Formula	System	Method	Cu–I bond length [angstrom]	Cu–OH₂ distance [angstrom]
[CuI₂(H₂O)]⁻ anion in water	distorted trigonal planar, singlet	B3LYP-D4/C-PCM with no outer waters	2.538	2.276